{"compound": "NaSi3BO8", "space_group": "P-1, triclinic", "method": "hybrid DFT (HSE06)", "isotropic shear modulus [GPa]": 49.9, "isotropic Young's modulus [GPa]": 122, "isotropic Poisson's ratio": 0.222, "elastic constant C11 [GPa]": 227, "elastic constant C12 [GPa]": 12.3, "elastic constant C13 [GPa]": 48.8}
{"compound": "Fe3P", "space_group": "I-4", "method": "r²SCAN+D3", "volume [Å³ per atom]": 11}